Computed values

DFT (r2SCAN) run on bixbyite In2O3 in Ia-3, N on O's site next to Sn on In's site, charge 0, on the In site with 6 O at 2.18 Å, atom: In with 1 N at 2.12 Å and 5 O at 2.17 to 2.27 Å, 2.1 Å from the defect finished: net Bader charge on In in the ground state = 1.87 e, Δq_Bader(In) relative to the pristine bulk = -0.06 e
r²SCAN on HSE06 geometries run on wurtzite gallium mononitride, As atom occupying a N lattice site (As_N), charge +1, spin 1/2, about C1 symmetry, nucleus: As with 4 Ga at 2.28 to 2.36 Å, part of the defect and with the most spin finished: eQV_zz/h at the ⁷⁵As nucleus = 188 MHz, ∫(ρ↑ − ρ↓) dV over the atom's Voronoi cell = 0.322 electrons